Q: What does r²SCAN give for a manganese dopant on a zinc site in ordered Mg₀.₁₂₅Zn₀.₈₇₅Se (#216) (alloy with ordered site occupancy, 4b crystallographic site with 4 adjacent selenium atoms, 2.47 Å away on average)?
A: The shortest Mn–Se bond length, q = 0 is 2.55 Å and the off-center distance of the Mn dopant, charge state 0 is 0.01 Å.